Computed values

* aluminum in Fm-3m, free-standing 2.41 nm diameter [111] nanowire, 199 atoms per repeat: r2SCAN (remark: this method missed its lab check on elements' work functions) work function 4.11 eV
* adlayer of MeCp on Si-terminated HfSi(210) (axes b < c < a), 2.14 nm² cell: rev-vdW-DF2 (remark: the surface itself rearranges) eΦ at an adsorbate coverage of 3.7 per nm² 3.62 eV, average net Bader charge on each adsorbate at 3.7 nm^-2 -0.58 e